First-principles data

cubic Ti3InN (110) on hexagonal MoS2 (0001) / r²SCAN+rVV10 / shortest interfacial contact distance 2.32 Å / interface dipole potential -1.50 eV
Ccce AuSn4(010) on F-43m ThNiSn(100) / r²SCAN+rVV10 / shortest interfacial contact distance 2.67 Å / interface dipole potential 0.760 eV
cubic Cr3Si (100) on cubic TbN (100) / r²SCAN+rVV10 / shortest interfacial contact distance 1.81 Å / interface dipole potential 1.20 eV
tetragonal Hf5Te4 (100) on orthorhombic ZrO2 (110), lattice match 2 / r²SCAN+rVV10 / shortest interfacial contact distance 2.01 Å / interface dipole potential 0.561 eV